Computed values

- Cs3Li2CuTe3 (space group Cmme): DFT-HSE06 theoretical VBM–CBM gap 2.33 eV
- Sc2GeN (space group P6_3/mmc): DFT-r2SCAN modulus of elasticity in shear 88 GPa, elastic modulus (E) 216 GPa